Calculated properties

| compound | symmetry | functional | mean distance from Lu to its 6 nearest neighbours [Å] |
|---|---|---|---|
| triclinic ScLu3Gd4O12 | #2 | DFT-PBE | 2.222 |